DFT results

Crystal & Symmetry & Theory & Yb 5d PDOS at E_F (states/eV/Yb atom) & Yb 4f PDOS at E_F (states/eV/Yb atom) & Ag 4d PDOS at E_F (states/eV/Ag atom) \\
\hline
Ag2Yb & I4/mmm & DFT-r2SCAN & 0.59 & 2.25 & 0.026 \\